Calculated properties

| crystal | symmetry | case | functional | remark | result |
|---|---|---|---|---|---|
| ScAl | Cmcm | - | r²SCAN | - | formation energy -0.44 eV/atom |
| rhombohedral samarium oxide fluoride | - | start: r²SCAN | GW (G0W0@r2SCAN) | 4f levels left out | calculated band gap 7.20 eV |
| MgCdTe2 | I-42d | (100) surface | r2SCAN+rVV10 | - | surface energy 0.51 J/m2 |
| hexagonal Sr3CrN3 | P63/m | (11-22)-oriented surface, spin-unpolarized | r²SCAN | - | work function 2.33 eV |
| monoclinic Ta2V3C4 | C2/m | (101)-oriented surface | r²SCAN | - | surface energy 2.18 J/m2 |
| hexagonal TbPt2Sn | P63/mmc | - | r²SCAN | - | formation energy -1.09 eV/atom |
| orthorhombic Ta2Ni3Rh3 | Amm2 | (100)-oriented surface, slab: large | r²SCAN | - | adsorption energy of F by r2SCAN -1.446 eV |
| MgSnN2 | Pna21 | (320) surface | r2SCAN+rVV10 | may be polar | surface energy 2.06 J/m2 |